DFT results

| compound | space group | theory | result |
|---|---|---|---|
| Li6Fe3Sc5S14 | P3m1 | r2SCAN meta-GGA | formation energy -1.59 eV/atom |
| RbNbS2 | P63/mmc | r2SCAN meta-GGA | density 4.76 g/cm³; energy above competing phases 54 meV/atom; cohesive energy 4.61 eV/atom |
| ordered TlBr0.5Cl0.5 | Amm2 | r2SCAN+rVV10 | volume 31.1 Å³/atom |
| CsGa2Cl7 | C2 | DFT (PBE) | formation energy -1.41 eV/atom |